Formula; Symmetry; Case; Theory; Calculated band-gap energy [eV]
Si1 Sn1; #186; -; HSE06; 0.96
BaMgH2O2At2; Cm; -; DSH; 4.43
Br1 Fr6 I1 Se2; #187; (0001) plane strained biaxially by +2%, remaining dimensions unchanged; HSE06; 2.00
Pt5InP; P4/mmm; -; N12-SX; 0.00